Calculated properties

Task: estimate the DFT-PBEsol result for RbNaCdS2 (I-4m2).
Answer: K_0 23 GPa

Task: estimate the MACE-MPA-0 (machine-learned potential) result for CrPt2Pd (P4/mmm).
Answer: K_0 217 GPa

Task: estimate the GAM result for PtCuAl2 (Fm-3m).
Answer: K_0 150 GPa

Q: What does DFT-PBEsol give for Y2Pt3RhAl2 (P3m1)?
A: The K_0 is 139 GPa.

Task: estimate the DFT-PBEsol result for KSnSe3 (P-1).
Answer: K_0 17 GPa

Task: estimate the PET-OMat-S (machine-learned potential) result for NaSbTe2 (R3m).
Answer: K_0 30 GPa

Task: estimate the DFT-PBEsol result for Cs2Ac2SeS3 (Pm).
Answer: K_0 36 GPa

Task: estimate the DFT-PBEsol result for CdHg2ZnTe4 (Amm2).
Answer: K_0 43 GPa

Task: estimate the DFT (LDA) result for rock-salt SrO (Fm-3m).
Answer: K_0 105 GPa
As measured, SrO (Fm-3m) has a bulk modulus of 91 GPa (halite, 298 K, isothermal).

Task: estimate the PET-MAD-S 1.6 (machine-learned potential) result for KAg2SbCl6 (R-3).
Answer: K_0 15 GPa

Q: What does MACE-MPA-0 (machine-learned potential) give for YPdZnSi2 (I-4m2)?
A: The K_0 is 107 GPa.

Q: What does DFT-PBEsol give for TaNi (P4/mmm)?
A: The K_0 is 226 GPa.

Task: estimate the PET-OMat-S (machine-learned potential) result for Ca2HfZrAs4 (P2/m).
Answer: K_0 72 GPa

Q: What does DFT-HSE06 give for MgYPt2 (Fm-3m)?
A: The K_0 is 114 GPa.

Task: estimate the SevenNet-0 (machine-learned potential) result for LaPtAs (I41md).
Answer: K_0 107 GPa

Q: What does DFT-PBEsol give for NbO (R-3m)?
A: The K_0 is 275 GPa.

Task: estimate the PET-OMat-S (machine-learned potential) result for NbCu2 (I4/mmm).
Answer: K_0 150 GPa

Task: estimate the DFT-PBEsol result for Cd2La2CuAgP4 (Cm).
Answer: K_0 79 GPa

Q: What does PET-OMat-S (machine-learned potential) give for CdCu3O4 (R3m)?
A: The K_0 is 117 GPa.

Q: What does rVV10 give for V2CdCl6 (C2/m) (remark: not the ground state)?
A: The K_0 is 27 GPa.

Q: What does PET-OMat-S (machine-learned potential) give for NbMnGa (I4mm)?
A: The K_0 is 120 GPa.

Q: What does DFT-PBEsol give for Cd3MgSe2Te2 (P3m1)?
A: The K_0 is 44 GPa.

Q: What does PET-OMAD-S (machine-learned potential) give for CsK2InCl6 (R-3)?
A: The K_0 is 15 GPa.

Q: What does DFT-PBEsol give for Y2Ir2Cd (Immm)?
A: The K_0 is 119 GPa.